Ti (titanium) (P63/mmc), vacancy-assisted ruthenium migration, substitutional on the Ti site, paired with V_Ti; optB86b-vdW on r²SCAN geometries (remark: not checked against measurements; a lower path may be missing); in-plane migration barrier, (001) plane 0.67 eV; highest saddle-point energy for solute jumps, relative to the most stable solute–vacancy pair 0.67 eV
Ti5Si3 (pentatitanium trisilicide) (P63/mcm), indium diffusing interstitially; r2SCAN meta-GGA (remark: a structure wasn't relaxed in its final electronic state); In magnetic moment in the lowest-energy configuration 0 μ_B; relaxation volume Ω_rel of the lowest-energy state 22.3 Å3; minimum In-Ti distance in the ground state 2.70 angstrom; minimum In-Si distance in the ground state 2.99 angstrom
the gas-phase protolysis Ti(CH3)Cl3 + HN(CH3)2 → Ti(N(CH3)2)(CH3)Cl2 + HCl; ωB97X-D3(BJ); entropy change from separated reactants to the transition state on the singlet potential energy surface at 298 K and 1 bar -147.5 J/(mol K); vibrational zero-point component of Δ‡H on the singlet PES referenced to the separated reactants -13.4 kJ/mol
reaction IrF6(g) + Zn(C2H5)2(g) → Ir(s) + Zn(g) + 2 C2H2(g) + 6 HF(g); rev-vdW-DF2 (remark: this method missed its lab check, putting depositions too far uphill); reaction energy (electronic) 0.37 eV; ΔG_rxn (200 °C, each gas at 1 bar) -4.59 eV; ΔG_rxn (300 °C, each gas at 1 bar) -5.55 eV; ΔG_rxn (400 °C, each gas at 1 bar) -6.51 eV
Si-Si oxidation by ClO⁻(aq) at Si(OH)2-Si (edge of H-passivated Si10 cage, Si(100) cluster model), one-step oxidation, [etchant] = 1 M, 3 extra explicit H2O; PBE0-D3(BJ)/SMD//B3LYP-D4 (remark: this method missed its lab check; the change with temperature is unreliable; only the oxidant's O transfer was searched, and its Cl transfer may be much faster); log10 of the Eyring rate constant per bond (s⁻¹) at 80 °C and 1 M etchant 5.3
beta-trisilicon tetranitride (P63/m), carbon atom occupying a silicon lattice site neighboring a hafnium atom occupying a silicon lattice site (C_{Si}–Hf_{Si}), net magnetization 0 μB (q = -2), 1 μB (q = -3); r²SCAN + one-dimensional multiphonon theory with HSE06 coupling (remark: it has rearranged away from the named sites; the repulsion is overstated; such values missed their lab check badly, and real capture can be far faster); electron trapping cross-section at 300 K, direct multiphonon mechanism, trap charge -2 before capture 5.5e-20 cm²
amorphous indium zinc oxide with an atomic In:Zn ratio of 5:1, In atom (bonded to 5 O and 1 H; to 6 O without the defect; 2.29 Å from the defect) at an O vacancy holding two H (charge +2; as one H on metal and a hydroxyl; the missing O was bonded to 3 In; nearest metals In at 2.0 Å, In at 2.3 Å, In at 2.7 Å, Zn at 2.8 Å and In at 3.5 Å); LAK on r²SCAN geometries (remark: such values missed their lab check, which had only other elements; a learned potential made the glass); quadrupole coupling constant C_Q of ¹¹⁵In -313 MHz
Hf-O bond breaking by H2O2(aq), without O-O scission, in HfO2 modeled as a HfF3-OHf(OH)3 cluster, 3 additional explicit water molecules, 1 M etchant, pathway in which the metal first binds the incoming group; r²SCAN-D4/SMD//B3LYP-D4 (remark: this method missed its lab check; the change with temperature is unreliable; the metal has fewer neighbors than in many solids, so may react far more easily than its film; the metal may hold too few waters; ωB97M-V's barriers on metals are below measured ones; forms with a further bridge, which can be much lower, were left out); log10 of the Eyring rate constant per bond (s⁻¹) at 80 °C and 1 M etchant 4.3
a-In–Ga–Zn–O with cation ratio In:Ga:Zn = 2:1:3, O atom (bonded to 1 Ga and 2 Zn; 2.77 Å from the defect) at an O vacancy holding one H (charge +1; as H on metal; the missing O was bonded to 1 Ga and 3 Zn; nearest metals Zn at 1.8 Å, Zn at 2.0 Å, Zn at 2.3 Å, Ga at 2.9 Å and Zn at 3.4 Å); r2SCAN meta-GGA (remark: not checked against measurements; a learned potential made the glass; without the cell's charged background, about 0.2 eV higher per unit of positive charge; with the core hole its sign may differ); initial-state O 1s core-level shift (CLS) from the mean O binding energy in the defect-free film 0.06 eV; ΔE_B(O 1s, initial state) with respect to the same site in the defect-free cell 0.21 eV
Re (rhenium) (P63/mmc), vacancy-assisted tin migration, substitutional on the Re site, paired with V_Re; r2SCAN meta-GGA (remark: this method missed its lab check on differences between solutes); E_a for diffusion, equilibrium c_v 4.73 eV; E_a for diffusion at constant c_v 1.48 eV
amorphous gallium zinc oxide with an atomic Ga:Zn ratio of 1:5, Ga atom (bonded to 5 O; to 4 O without the defect; 3.81 Å from the defect) at an O vacancy (charge +2; the missing O was bonded to 1 Ga and 2 Zn; nearest metals Zn at 1.8 Å, Zn at 1.8 Å, Ga at 2.9 Å, Zn at 3.1 Å and Zn at 3.5 Å); HSE06 on r²SCAN geometries (remark: such values missed their lab check; a learned potential made the glass; the sign means little, as η is near 1); ⁷¹Ga QCC (C_Q) -12.0 MHz
monoclinic hafnium dioxide, barium atom occupying a hafnium lattice site neighboring a tungsten atom occupying a hafnium lattice site (Ba_{Hf}–W_{Hf}), charge -1, spin 1/2, about C1 symmetry, nucleus: O with 1 W at 2.11 Å and 3 Hf at 2.20 to 2.30 Å, 2.11 Å from the atom with the most spin; PBEsol on HSE06 geometries (remark: the sign means little, as η is near 1); C_Q(¹⁷O) -1.41 MHz
gas-phase dissociative ionization e⁻ + Pt(MeCp)HMe2 → Pt(MeCp)Me2 + H⁺ + 2 e⁻; B2GP-PLYP-D3(BJ)//ωB97X-D3(BJ) (remark: not checked against measurements); reaction threshold energy from thermochemistry at 0 K 16.44 eV
Al–N bond cleavage in AlCl2(H2O)-NHAl(OH)2(H2O) (a cluster model of AlN) by HF2⁻ in aqueous solution, 3 additional explicit water molecules, 1 M etchant, pathway in which the metal first binds the incoming group; ωB97M-V/SMD//B3LYP-D4 (remark: this method missed its lab check; includes the metal's uptake of water; the metal may hold too few waters; forms with a further bridge, which can be much lower, were left out); relative electronic energy of the pre-reactive complex (separated reactants set to zero) -105.1 kJ/mol; electronic energy of the first saddle point (Al–F bond formation) measured from the separated reactants -88.7 kJ/mol; electronic energy of intermediate I1 (bond retained, non-aqua ligand newly attached to the metal) measured from the separated-reactant limit -127.8 kJ/mol; electronic energy of the second transition state relative to the separated reactants (Al-F forms and 2 H transfers) -90.9 kJ/mol; ΔE_elec (separated reactants → Int2, bond intact, new metal-bound group other than H2O) -151.2 kJ/mol; electronic energy of the third transition state (Al–N bond breaking) with respect to the separated reactants -107.8 kJ/mol
GaN (gallium mononitride), platinum atom occupying a gallium lattice site (Pt_{Ga}), charge -1, spin 1, about C3v symmetry, nucleus: N with 4 Ga at 1.93 to 1.96 Å, 4.96 Å from the atom with the most spin, mean of 6 alike; HSE06 hybrid DFT; ¹⁴N A-tensor eigenvalue of smallest magnitude 1.67 MHz; nitrogen-14 hyperfine interaction tensor eigenvalue with the middle absolute value 1.67 MHz; ¹⁴N hyperfine A-tensor eigenvalue with the largest absolute value 2.45 MHz; core-polarization correction to the ¹⁴N Fermi-contact hyperfine coupling -0.20 MHz
GaAs (gallium monoarsenide) (F-43m), interstitial Be at the core of the 30° Shockley partial dislocation with Ga core atoms, Burgers vector 1/6⟨112⟩, line along ⟨110⟩, glide plane (111), core structure: glide set, with its core atoms paired along the line, one defect per 16.0 Å of line; dielectric-dependent r²SCAN hybrid on r²SCAN geometries (remark: the same calculation in r2SCAN missed its lab check in Si; the core shifts or is rebuilt, so it depends on the defects' spacing; includes the potential of a charged line, which depends on the cell); dislocation binding energy of the defect with charge +2, positive if attractive 1.42 eV
hexagonal La2O3 (P-3m1), Rh on La's site; DD-RSH-CAM (remark: this charge state isn't settled); d_min(Rh–O), q = +4 1.90 angstrom; Δr(Rh) from the lattice site, q = +4 0.45 angstrom
amorphous indium zinc oxide with an atomic In:Zn ratio of 1:1, In atom (bonded to 5 O; 2.56 Å from the defect) at an O vacancy holding one H (charge -1; as H on metal; the missing O was bonded to 1 In and 3 Zn; nearest metals Zn at 2.2 Å, Zn at 2.2 Å, Zn at 2.2 Å, In at 2.3 Å and Zn at 2.7 Å); HSE06 on r²SCAN geometries (remark: such values missed their lab check, which had only other elements; a learned potential made the glass; it may ionize in a larger cell; metals trap two of the electrons, and in HSE06 such forms are almost never as stable as charge +1); quadrupole coupling constant C_Q of ¹¹⁵In 278 MHz
amorphous Ga-Zn oxide (Ga:Zn = 1:1), Zn atom (neighbours O at 1.86, 1.90, 1.99 and 2.21 Å; nearest metal Zn at 2.68 Å; 2.4 Å from the defect) at interstitial H (charge +1; as a hydroxyl; nearest metals Zn at 2.4 Å, Zn at 2.4 Å, Zn at 2.4 Å, Zn at 2.7 Å and Ga at 2.7 Å); HSE06 on r²SCAN geometries (remark: such values missed their lab check; a learned potential made the glass); ⁶⁷Zn NMR quadrupolar coupling parameter C_Q 33.4 MHz; EFG asymmetry parameter η 0.48
free-standing Hf0.5Zr0.5O2 slab (parent phase: non-polar orthorhombic Pbcn, orientation: (011), cation layers: 8), 2 H2O adsorbed on each side of the slab per 38 Å² cell, Hf and Zr on alternating planes, indexed to a 4.9 × 5.7 × 5.2 Å bulk cell; r²SCAN+rVV10 (remark: not checked against measurements; it may have no barrier to the lower form; sensitive to the arrangement of H; only metastable); cation layer 7 effective coordination number (layers numbered from the higher-vacuum-level side) 5.8; cation layer 8 effective coordination number (layers numbered from the higher-vacuum-level side) 5.1
gaseous Ni(NMe2), name: (dimethylamido)nickel; G0W0@ωB97X-D3(BJ)//ωB97X-D3(BJ) (remark: not checked against measurements); binding energy of occupied level 7, counted from the highest, with levels of like energy grouped 9.0 eV; binding energy of occupied level 8, counted from the highest, with levels of like energy grouped 10.6 eV; binding energy of occupied level 9, counted from the highest, with levels of like energy grouped 11.3 eV; binding energy of occupied level 10, counted from the highest, with levels of like energy grouped 11.6 eV; binding energy of occupied level 11, counted from the highest, with levels of like energy grouped 12.6 eV; binding energy of occupied level 12, counted from the highest, with levels of like energy grouped 13.3 eV
zircon-type hafnium(IV) silicate, lead atom occupying a hafnium lattice site (Pb_{Hf}); r2SCAN meta-GGA (remark: this charge state isn't settled); d_min(Pb–O), q = +1 2.13 angstrom; Δr(Pb) from the lattice site, q = +1 0.07 angstrom
gaseous Ge2, name: digermanium; binary-encounter-Bethe (BEB) theory on G0W0 levels//ωB97X-D3(BJ) (remark: not checked against measurements); Maxwellian electron-impact ionization rate coefficient at T_e = 2 eV 1.6e-15 m³/s; Maxwellian electron-impact ionization rate coefficient at T_e = 3 eV 7.8e-15 m³/s; Maxwellian electron-impact ionization rate coefficient at T_e = 5 eV 3.2e-14 m³/s; Maxwellian electron-impact ionization rate coefficient at T_e = 10 eV 1.1e-13 m³/s
Ta4N3 (I4/mmm), H trapped at a vacancy of N, the lowest of the inequivalent N sites, H next to 6 Ta; r2SCAN meta-GGA (remark: not checked against measurements; a site further from the vacancy may bind it more); E_b of interstitial H to the vacancy (no ZPE, E_b > 0 for attraction) 0.08 eV; vacancy trapping energy of interstitial hydrogen with zero-point correction (positive when trapping is favorable) 0.03 eV
reaction MoH2(EtCp)2* → MoH2(EtCp)* + (EtCp)* on Mo(110) precovered with 9.1 O per nm², lateral cell area: 1.75 nm²; harmonic transition-state theory on rev-vdW-DF2 (remark: this method missed its lab check on clean surfaces' barriers; may be too fast, as any rise to the separated fragments isn't counted); log10 of the reactive sticking coefficient at 300 °C, neglecting site blocking by the layer 0.0
gas-phase ion-pair formation e⁻ + Co(CO)(NO)(thf) → Co(NO)(thf)⁻ (as loosely held pieces) + CO⁺ + e⁻, thf: tetrahydrofuran; ωB97M-V//ωB97X-D3(BJ) (remark: not checked against measurements; spin-contaminated); reaction threshold energy from thermochemistry at 0 K 15.23 eV
OH-terminated α-cristobalite SiO2(101) with 4.9 single Si-OH groups per nm², band of the C-H stretch of CH3 bonded to N (the lower in wavenumber of 2 such; 4 modes per cell) at the reacting site after the step O-SiMe3* + Sn(NMe2)4 → O-Sn(NMe2)3* + SiMe3(NMe2) (earlier: SiMe3(NMe2) binds at O-H and loses NMe2 as HNMe2), A_cell = 1.6 nm²; rev-vdW-DF2 (remark: the product may have lower forms); average bond length for the stretching mode 1.110 angstrom
bare Cu2O(111), reaction InMe3 → InMe2* + Me* (dissociative adsorption), 1.24 nm² cell; RPBE//r²SCAN+rVV10 (remark: not checked against measurements; a more strongly bound state lies off this path; includes a rearrangement of the surface; the gas binds more strongly elsewhere, from where a barrier would be higher; the reference surface relaxed to a lower form; the surface rearranged as it relaxed); ΔE_ads of the pre-reaction complex (negative when bound) -0.49 eV
a free-standing (110) film of 6 cation layers cut from rutile (P42/mnm) SnO2, 2×1 cell, bare, doped with 1 Ti for Sn per 43 Å² cell, dopants in the second cation layer; r²SCAN+rVV10 (remark: not checked against measurements); mean bond-vector displacement upon doping in cation plane 1 from the face nearest the dopants 0.02 angstrom; mean bond-vector displacement upon doping in cation plane 2 from the face nearest the dopants 0.05 angstrom; mean bond-vector displacement upon doping in cation plane 3 from the face nearest the dopants 0.03 angstrom; mean bond-vector displacement upon doping in cation plane 4 from the face nearest the dopants 0.01 angstrom; mean bond-vector displacement upon doping in cation plane 5 from the face nearest the dopants 0.00 angstrom; mean bond-vector displacement upon doping in cation plane 6 from the face nearest the dopants 0.00 angstrom
a-In–Ga–Zn–O with cation ratio In:Ga:Zn = 5:1:6, Zn atom (neighbours O at 1.90, 1.95, 1.99 and 2.09 Å; nearest metal Zn at 2.89 Å; 2.65 Å from the defect) at interstitial H (charge +1; as a hydroxyl; nearest metals Zn at 2.5 Å, Zn at 2.5 Å, Zn at 2.5 Å, Zn at 2.6 Å and Zn at 2.8 Å); r2SCAN meta-GGA (remark: such values missed their lab check; a learned potential made the glass; includes a lasting rearrangement of the glass); ⁶⁷Zn NMR quadrupolar coupling parameter C_Q 22.5 MHz; EFG asymmetry parameter η 0.63
reaction Ta((CH3)3CN)(N(CH3)2)2* → Ta((CH3)3CN)(N(CH3)2)* + N(CH3)2* on N-terminated ε-TaN(10-11); harmonic transition-state theory on r²SCAN+rVV10//rev-vdW-DF2 (remark: the same calculation in rev-vdW-DF2 missed its lab check on barriers); base-10 logarithm of the forward reaction rate constant in s⁻¹ at 200 °C 2.0; base-10 logarithm of the forward reaction rate constant in s⁻¹ at 300 °C 4.0; base-10 logarithm of the forward reaction rate constant in s⁻¹ at 400 °C 5.4; 300 °C reverse rate constant per site at unit coverages, log10(k/s⁻¹) 3.5
Zn0.67Mg0.33O with 12.5% cation-site In doping compensated by 6.25% cation-site vacancies in the layered-hexagonal (h-BN-type) phase, layers held planar, unstressed, disorder represented by a single Zn23Mg16In6O48 quasirandom cell; r2SCAN meta-GGA (remark: not checked against measurements); unit-cell edge length a 3.499 angstrom; c lattice parameter 4.388 angstrom